Relaxed structures from a DFT study of a neutral Zn atom on In's site in clean InP(111)A-2×2

They can include metastable forms and reference structures, such as a clean host or a free molecule. Learned potentials proposed many of the starting structures, and made any amorphous part.

A slab (H9In56P60Zn, net moment 1 μB), relaxed in r2SCAN+rVV10 with the first 33 atoms held:
126
Lattice="14.4172 0 0 7.2086 12.4857 0 0 0 27.5" pbc="T T F"
H 12.014 0 6
H 1.201 2.081 6
H 8.41 2.081 6
H 4.806 4.162 6
H 8.41 6.243 6
H 15.619 6.243 6
H 12.014 8.324 6
H 8.41 10.405 6
H 15.619 10.405 6
P 4.806 0 7.43
P 12.014 0 7.43
P 1.201 2.081 7.43
P 8.41 2.081 7.43
P 4.806 4.162 7.43
P 12.014 4.162 7.43
P 8.41 6.243 7.43
P 15.619 6.243 7.43
P 4.806 8.324 7.43
P 12.014 8.324 7.43
P 8.41 10.405 7.43
P 15.619 10.405 7.43
In 0 0 8.28
In 7.209 0 8.28
In 3.604 2.081 8.28
In 10.813 2.081 8.28
In 7.209 4.162 8.28
In 14.417 4.162 8.28
In 3.604 6.243 8.28
In 10.813 6.243 8.28
In 7.209 8.324 8.28
In 14.417 8.324 8.28
In 10.813 10.405 8.28
In 18.022 10.405 8.28
P 7.258 -0.001 10.834
P 10.787 2.037 10.831
P 3.579 2.124 10.832
P 7.207 4.162 10.806
P 14.468 4.162 10.832
P 3.579 6.199 10.832
P 10.787 6.287 10.831
P 7.258 8.324 10.834
P 14.419 8.326 10.805
P 10.788 10.361 10.832
P 17.997 10.449 10.832
P 7.21 12.484 10.806
In 2.427 -0.001 11.644
In 5.994 2.06 11.645
In 13.205 2.099 11.64
In 9.635 4.162 11.642
In 13.205 6.224 11.639
In 5.994 6.263 11.646
In 16.845 8.324 11.644
In 5.995 10.385 11.648
In 13.203 10.424 11.648
In 9.611 -0.001 11.778
In 2.403 4.162 11.779
In 9.611 8.324 11.778
P 6.003 2.078 14.203
P 13.217 2.081 14.196
P 9.618 4.162 14.198
P 6.003 6.246 14.203
P 13.217 6.243 14.195
P 16.827 8.325 14.202
P 13.212 10.404 14.207
P 20.42 10.406 14.207
P 9.618 12.484 14.202
P 9.61 0 14.301
P 2.404 4.162 14.301
P 9.61 8.324 14.301
In 12.029 0.006 15.08
In 1.194 2.064 15.069
In 8.4 2.099 15.07
In 4.824 4.162 15.081
In 12.022 4.162 15.072
In 8.401 6.225 15.07
In 15.611 6.259 15.069
In 4.808 8.325 15.091
In 12.029 8.318 15.08
In 8.401 10.421 15.073
In 15.609 10.388 15.073
In 12.017 12.484 15.091
P 12.003 0.023 17.628
P 1.205 2.075 17.616
P 8.406 2.088 17.613
P 4.813 4.161 17.627
P 12.028 4.162 17.617
P 8.406 6.236 17.613
P 15.622 6.248 17.615
P 4.807 8.328 17.644
P 12.003 8.301 17.628
P 8.406 10.409 17.62
P 15.615 10.4 17.62
P 12.016 12.481 17.644
In 7.237 0.005 18.512
In 14.409 0.003 18.451
In 3.597 2.098 18.519
In 10.79 2.099 18.527
In 7.216 4.162 18.48
In 14.447 4.161 18.505
In 3.596 6.224 18.519
In 10.79 6.225 18.529
In 7.236 8.318 18.513
In 14.409 8.32 18.452
In 10.803 10.376 18.51
In 18.012 10.432 18.509
P 7.516 0.011 21.094
P 10.661 2.098 21.088
P 3.468 2.311 21.104
P 7.253 4.163 21.071
P 14.751 4.161 21.083
P 17.883 6.01 21.103
P 10.66 6.231 21.089
P 7.514 8.312 21.094
P 14.409 8.322 21.06
P 10.679 10.13 21.095
P 17.887 10.678 21.094
P 21.618 12.484 21.061
In 5.943 1.955 21.201
In 13.14 2.251 21.204
Zn 9.604 4.164 21.191
In 13.137 6.069 21.204
In 5.939 6.37 21.201
In 16.997 8.342 21.198
In 5.925 10.235 21.196
In 13.135 10.573 21.196
In 9.788 12.467 21.198

A slab (H9In56P60Zn, net moment 0.7 μB), relaxed in r2SCAN+rVV10 with the first 33 atoms held:
126
Lattice="14.4172 0 0 7.2086 12.4857 0 0 0 27.5" pbc="T T F"
H 12.014 0 6
H 1.201 2.081 6
H 8.41 2.081 6
H 4.806 4.162 6
H 8.41 6.243 6
H 15.619 6.243 6
H 12.014 8.324 6
H 8.41 10.405 6
H 15.619 10.405 6
P 4.806 0 7.43
P 12.014 0 7.43
P 1.201 2.081 7.43
P 8.41 2.081 7.43
P 4.806 4.162 7.43
P 12.014 4.162 7.43
P 8.41 6.243 7.43
P 15.619 6.243 7.43
P 4.806 8.324 7.43
P 12.014 8.324 7.43
P 8.41 10.405 7.43
P 15.619 10.405 7.43
In 0 0 8.28
In 7.209 0 8.28
In 3.604 2.081 8.28
In 10.813 2.081 8.28
In 7.209 4.162 8.28
In 14.417 4.162 8.28
In 3.604 6.243 8.28
In 10.813 6.243 8.28
In 7.209 8.324 8.28
In 14.417 8.324 8.28
In 10.813 10.405 8.28
In 18.022 10.405 8.28
P 0.001 0.002 10.802
P 7.256 0 10.825
P 10.791 2.042 10.824
P 3.589 2.119 10.826
P 7.21 4.163 10.803
P 14.461 4.16 10.824
P 3.581 6.205 10.824
P 10.79 6.278 10.825
P 7.25 8.329 10.827
P 14.415 8.32 10.804
P 10.792 10.365 10.824
P 17.998 10.445 10.825
In 2.426 0 11.647
In 5.996 6.263 11.647
In 16.841 8.325 11.647
In 13.207 10.423 11.648
In 6.004 2.063 11.658
In 13.203 2.098 11.655
In 9.633 4.159 11.656
In 13.203 6.219 11.655
In 20.411 10.392 11.656
In 9.613 0.002 11.771
In 2.403 4.16 11.761
In 9.611 8.322 11.761
P 2.411 -0.001 14.196
P 6.024 2.076 14.209
P 13.206 2.081 14.2
P 9.62 4.151 14.201
P 6.004 6.248 14.197
P 13.205 6.221 14.205
P 16.826 8.325 14.197
P 13.216 10.408 14.198
P 20.414 10.415 14.207
P 9.616 0.006 14.285
P 2.402 4.159 14.279
P 9.611 8.321 14.279
In 4.811 0.003 15.087
In 12.023 0.01 15.123
In 8.416 2.092 15.126
In 15.603 2.064 15.061
In 12.008 4.145 15.137
In 4.823 4.156 15.059
In 8.407 6.219 15.06
In 15.607 6.256 15.058
In 4.809 8.328 15.087
In 12.034 8.318 15.057
In 8.399 10.416 15.057
In 15.617 10.398 15.066
P 4.831 0.001 17.637
P 15.614 2.076 17.601
P 4.821 4.159 17.601
P 8.411 6.232 17.6
P 15.611 6.232 17.599
P 12.009 8.307 17.599
P 19.219 8.344 17.636
P 8.401 10.417 17.599
P 15.623 10.408 17.608
P 11.945 0.134 17.65
P 8.562 2.086 17.653
P 11.951 4.042 17.671
In 14.36 0.006 18.41
In 7.242 4.113 18.41
In 14.417 8.324 18.424
In 7.284 0.048 18.485
In 3.589 2.1 18.488
Zn 10.809 2.073 18.519
In 14.387 4.153 18.47
In 3.593 6.223 18.486
In 10.821 6.206 18.469
In 7.239 8.32 18.487
In 10.801 10.383 18.485
In 18.029 10.493 18.483
P 10.643 1.768 20.93
P 14.409 -0.001 21.02
P 7.212 4.149 21.02
P 14.413 8.315 21.028
In 13.059 2.228 21.116
P 3.459 2.312 21.074
In 9.8 4.084 21.121
P 14.689 4.126 21.054
P 3.459 5.986 21.068
P 10.662 6.436 21.054
P 7.506 8.309 21.071
P 10.667 10.136 21.066
P 17.888 10.653 21.079
P 14.716 12.478 21.081
In 5.925 1.924 21.175
In 13.128 6.072 21.167
In 5.922 6.382 21.163
In 16.993 8.325 21.164
In 5.933 10.252 21.173
In 13.124 10.563 21.162
In 9.768 12.47 21.164

A slab (H9In56P60Zn, net moment 0.6 μB), relaxed in r2SCAN+rVV10 with the first 33 atoms held:
126
Lattice="14.4172 0 0 7.2086 12.4857 0 0 0 27.5" pbc="T T F"
H 12.014 0 6
H 1.201 2.081 6
H 8.41 2.081 6
H 4.806 4.162 6
H 8.41 6.243 6
H 15.619 6.243 6
H 12.014 8.324 6
H 8.41 10.405 6
H 15.619 10.405 6
P 4.806 0 7.43
P 12.014 0 7.43
P 1.201 2.081 7.43
P 8.41 2.081 7.43
P 4.806 4.162 7.43
P 12.014 4.162 7.43
P 8.41 6.243 7.43
P 15.619 6.243 7.43
P 4.806 8.324 7.43
P 12.014 8.324 7.43
P 8.41 10.405 7.43
P 15.619 10.405 7.43
In 0 0 8.28
In 7.209 0 8.28
In 3.604 2.081 8.28
In 10.813 2.081 8.28
In 7.209 4.162 8.28
In 14.417 4.162 8.28
In 3.604 6.243 8.28
In 10.813 6.243 8.28
In 7.209 8.324 8.28
In 14.417 8.324 8.28
In 10.813 10.405 8.28
In 18.022 10.405 8.28
P 0 0 10.802
P 7.252 0.002 10.825
P 10.79 2.045 10.825
P 3.585 2.118 10.825
P 7.209 4.162 10.802
P 14.469 4.162 10.826
P 3.584 6.204 10.825
P 10.791 6.278 10.825
P 7.252 8.321 10.825
P 14.417 8.324 10.802
P 10.787 10.36 10.826
P 17.996 10.448 10.826
In 13.205 2.101 11.646
In 13.206 6.222 11.646
In 16.843 8.324 11.645
In 5.995 10.385 11.645
In 13.204 10.424 11.646
In 9.634 12.484 11.646
In 5.998 2.065 11.657
In 9.629 4.162 11.658
In 5.998 6.258 11.658
In 9.608 0.007 11.771
In 2.412 4.161 11.772
In 9.608 8.316 11.772
P 6.01 2.083 14.202
P 13.214 2.085 14.195
P 9.608 4.16 14.203
P 6.011 6.236 14.203
P 13.214 6.235 14.194
P 16.828 8.323 14.194
P 6.004 10.398 14.195
P 13.213 10.408 14.195
P 9.619 12.483 14.194
P 9.602 0.016 14.291
P 2.424 4.16 14.291
P 9.602 8.305 14.291
In 4.812 0.007 15.084
In 1.197 2.07 15.058
In 8.395 2.107 15.127
In 4.838 4.159 15.127
In 12.005 4.16 15.084
In 8.396 6.214 15.127
In 15.614 6.25 15.057
In 4.812 8.313 15.083
In 12.026 8.322 15.057
In 8.406 10.413 15.057
In 15.615 10.394 15.057
In 19.234 12.483 15.057
P 4.812 0.002 17.631
P 12.006 0.011 17.599
P 1.219 2.079 17.599
P 12.01 4.157 17.632
P 15.636 6.242 17.598
P 4.813 8.311 17.631
P 12.007 8.307 17.599
P 8.402 10.389 17.599
P 15.613 10.417 17.598
P 8.336 2.209 17.653
P 4.956 4.158 17.654
P 8.338 6.111 17.654
In 0 -0.001 18.42
In 14.418 8.323 18.42
In 7.258 0.055 18.476
In 3.63 2.147 18.476
In 10.74 2.065 18.477
Zn 7.208 4.163 18.454
In 14.441 4.161 18.482
In 3.628 6.171 18.477
In 10.743 6.254 18.476
In 7.259 8.267 18.477
In 10.802 10.384 18.481
In 18.013 10.419 18.481
P 7.21 4.158 20.899
P 14.419 8.322 21.024
P 7.209 12.483 21.024
P 7.509 0.001 21.065
P 10.661 1.821 21.065
In 5.954 1.967 21.148
P 3.478 2.319 21.067
In 9.737 4.151 21.148
P 14.713 4.153 21.065
P 3.471 5.972 21.065
In 5.939 6.36 21.144
P 10.67 6.472 21.067
P 7.509 8.303 21.065
P 10.673 10.144 21.065
P 17.889 10.634 21.066
In 13.11 2.243 21.156
In 13.128 6.088 21.16
In 16.999 8.301 21.16
In 5.937 10.238 21.16
In 13.128 10.577 21.156
In 9.789 12.484 21.16

A slab (H9In56P60Zn, net moment 1 μB), relaxed in r2SCAN+rVV10 with the first 33 atoms held:
126
Lattice="14.4172 0 0 7.2086 12.4857 0 0 0 27.5" pbc="T T F"
H 12.014 0 6
H 1.201 2.081 6
H 8.41 2.081 6
H 4.806 4.162 6
H 8.41 6.243 6
H 15.619 6.243 6
H 12.014 8.324 6
H 8.41 10.405 6
H 15.619 10.405 6
P 4.806 0 7.43
P 12.014 0 7.43
P 1.201 2.081 7.43
P 8.41 2.081 7.43
P 4.806 4.162 7.43
P 12.014 4.162 7.43
P 8.41 6.243 7.43
P 15.619 6.243 7.43
P 4.806 8.324 7.43
P 12.014 8.324 7.43
P 8.41 10.405 7.43
P 15.619 10.405 7.43
In 0 0 8.28
In 7.209 0 8.28
In 3.604 2.081 8.28
In 10.813 2.081 8.28
In 7.209 4.162 8.28
In 14.417 4.162 8.28
In 3.604 6.243 8.28
In 10.813 6.243 8.28
In 7.209 8.324 8.28
In 14.417 8.324 8.28
In 10.813 10.405 8.28
In 18.022 10.405 8.28
P 0 -0.001 10.798
P 7.253 0.006 10.818
P 10.786 2.046 10.817
P 3.603 2.112 10.823
P 7.212 4.155 10.798
P 14.458 4.159 10.82
P 3.584 6.208 10.82
P 10.785 6.26 10.823
P 7.25 8.323 10.821
P 14.416 8.323 10.798
P 10.794 10.368 10.819
P 17.993 10.454 10.823
In 2.424 0.003 11.645
In 13.196 2.095 11.646
In 13.201 6.224 11.645
In 6.004 6.25 11.646
In 16.842 8.329 11.644
In 13.212 10.429 11.646
In 20.408 10.385 11.644
In 6.013 2.064 11.701
In 9.622 4.149 11.701
In 2.407 4.155 11.745
In 9.617 8.317 11.746
In 9.605 0.012 11.796
P 6.151 2.074 14.232
P 13.206 2.081 14.19
P 9.545 4.033 14.232
P 6.01 6.237 14.191
P 13.204 6.222 14.191
P 16.82 8.338 14.19
P 13.22 10.413 14.191
P 20.412 10.412 14.19
P 9.635 12.484 14.191
P 9.54 0.123 14.302
P 2.422 4.156 14.264
P 9.606 8.304 14.265
In 4.849 0.047 15.048
In 11.963 0.008 15.025
In 1.192 2.066 15.035
Zn 8.404 2.09 15.039
In 4.861 4.109 15.025
In 11.951 4.148 15.048
In 8.428 6.168 15.024
In 15.614 6.252 15.035
In 12.031 8.325 15.035
In 8.404 10.413 15.035
In 15.637 10.452 15.025
In 4.81 8.317 15.059
P 8.414 2.074 17.425
P 12.009 0.003 17.576
P 1.205 2.077 17.581
P 4.816 4.155 17.575
P 12.01 4.151 17.606
P 8.41 6.23 17.575
P 15.621 6.239 17.58
P 4.808 8.32 17.613
P 12.015 8.318 17.581
P 8.412 10.401 17.58
P 15.618 10.41 17.576
P 12.026 12.483 17.606
In 7.264 0.048 18.444
In 10.744 2.057 18.444
In 7.239 4.109 18.368
In 14.423 8.328 18.398
In 21.619 12.483 18.398
In 3.601 2.097 18.473
In 14.434 4.158 18.469
In 3.599 6.211 18.47
In 10.799 6.253 18.472
In 7.24 8.312 18.471
In 10.808 10.389 18.469
In 18.007 10.428 18.473
P 7.521 0.003 21.039
P 10.654 1.812 21.039
P 7.213 4.152 20.987
P 14.42 8.322 21.008
P 7.207 12.482 21.008
In 13.108 2.233 21.135
P 3.467 2.321 21.061
In 9.784 4.149 21.15
P 14.707 4.148 21.054
P 3.464 5.976 21.056
In 5.924 6.387 21.141
P 10.672 6.481 21.06
P 7.509 8.312 21.056
P 10.679 10.146 21.053
In 13.138 10.573 21.135
P 17.884 10.642 21.062
In 5.931 1.923 21.15
In 13.135 6.088 21.153
In 16.997 8.311 21.153
In 5.929 10.245 21.152
In 9.785 12.477 21.153
